In$_{2}$Al$_{5}$Sb$_{6}$As (#160) by PET-MAD-S 1.6 (machine-learned potential) -> volume 30.0 Å³ per atom